Compound	Symmetry	System	Theory	Remark	Result	experimental value
SrCoO2Br	Cmcm, #63	substitutional Cl impurity at the Br site, 1 of 6 replaced	PBEsol	-	N(E) within ~0.4 eV of E_F 0.471 states/eV per atom; degree of spin polarisation around E_F -97.69 %; total spin moment m_s of the cell 12 μ_B; maximum site-projected spin moment 1.562 μ_B	-
Sc8As4S3	C2/m, #12	substitutional Zr impurity at the Sc site (next to 2 As and 3 S), 1 of 16 replaced	r2SCAN	-	N(E) within ~0.4 eV of E_F 0.407 states/eV per atom	-
TiCrAlC	P-6m2	(11-20) surface, 7.3 Å film	PBEsol	-	computed band gap E_g 0.00 eV	-
Heusler MnCo2Si	-	-	MVS	-	N(E) within ~0.4 eV of E_F 0.462 states/eV per atom; degree of spin polarisation around E_F 13.41 %; maximum site-projected spin moment 3.271 μ_B	ordered moment = 3.6 μB (L21, for Mn)
InGa2Al2P5	I-4m2, #119	-	HSE06	-	computed largest E_g near the Fermi energy 2.055 eV; computed energy of the lowest unoccupied state relative to the highest occupied state 2.055 eV	-
Cs2MoBr6	Fm-3m, #225	substitutional Se impurity at the Br site, 1 of 24 replaced	r2SCAN	-	N(E) within ~0.4 eV of E_F 0.257 states/eV per atom; degree of spin polarisation around E_F 98.56 %; total spin moment m_s of the cell 7 μ_B; maximum site-projected spin moment 1.633 μ_B	-
K2Li2ZrTe4	C2, #5	-	GW (G0W0 from r2SCAN)	-	computed largest E_g near the Fermi energy 2.833 eV; computed energy of the lowest unoccupied state relative to the highest occupied state 2.833 eV	-
L12 VCo3	-	substitutional Pd impurity at the Co site, 1 of 24 replaced	PBEsol	-	substitutional energy 0.44 eV	-
(1 1 0)-oriented Zr2AuZn surface	P4/mmm, #123	6.6 Å thick film	HSE06	-	N(E) within ~0.2 eV of E_F 0.774 states/eV per atom	-
Pd13Si2	P-1, #2	-	r2SCAN	-	N(E) within ~0.4 eV of E_F 0.771 states/eV per atom	-
NiBiO4	I41md	-	CHGNet 0.3.0 (machine-learned potential)	-	cell volume per atom 12.4 Å3/atom	-
ScCd3InO6	R3m, #160	substitutional Au impurity at the Cd site (site 2 of 3), 1 of 12 replaced	HSE06	doubtful: a hybrid seldom loses a moment, so this one has probably kept a false state from its start	computed largest E_g near the Fermi energy 1.065 eV; computed energy of the lowest unoccupied state relative to the highest occupied state 0.000 eV; total spin moment m_s of the cell 0.000 μ_B; maximum site-projected spin moment 0.000 μ_B	-